DFT results

α-cristobalite SiO2(101) with 4.9 F per nm², ligand transfer F* + TiBr4 → Br* + TiFBr3, which hands Br to a top Si atom (originally bonded to 3 O and 1 F), 1.63 nm² cell
functional: ωB97M-V//r2SCAN+rVV10
remark: r2SCAN+rVV10 missed its lab check on barriers
activation energy from the adsorbed state: 1.33 eV
energy of the TS referenced to the separated reactants: 0.93 eV
reverse barrier height referenced to the adsorbed products: 1.06 eV
overall activation barrier including product desorption (maximum energy increase from any state to a subsequent one): 1.33 eV